DFT results

crystal  case  method  remark  result
amorphous indium gallium zinc oxide with an atomic ratio of In:Ga:Zn = 1:3:6  42 Zn atoms, defect-free, quenched sample 7  r²SCAN  such values missed their lab check; a learned potential made the glass  absolute zinc-67 quadrupolar coupling C_Q averaged over all zinc atoms 21.1 MHz; mean abs(C_Q) of ⁶⁷Zn (38 sites, Zn–O CN = 4) 20.5 MHz; mean abs(C_Q) of ⁶⁷Zn (3 sites, Zn–O CN = 5) 15.9 MHz
amorphous indium gallium zinc oxide with an atomic ratio of In:Ga:Zn = 4:1:1  12 Zn atoms, defect-free, quenched sample 6  r²SCAN  such values missed their lab check; a learned potential made the glass  absolute zinc-67 quadrupolar coupling C_Q averaged over all zinc atoms 19.9 MHz; mean abs(C_Q) of ⁶⁷Zn (9 sites, Zn–O CN = 4) 20.8 MHz; mean abs(C_Q) of ⁶⁷Zn (3 sites, Zn–O CN = 5) 17.4 MHz
amorphous indium zinc oxide with an atomic In:Zn ratio of 1:5  60 Zn atoms, defect-free, quenched sample 4  HSE06 on r²SCAN geometries  such values missed their lab check; a learned potential made the glass  absolute zinc-67 quadrupolar coupling C_Q averaged over all zinc atoms 20.6 MHz; mean abs(C_Q) of ⁶⁷Zn (50 sites, Zn–O CN = 4) 21.1 MHz; mean abs(C_Q) of ⁶⁷Zn (9 sites, Zn–O CN = 5) 14.0 MHz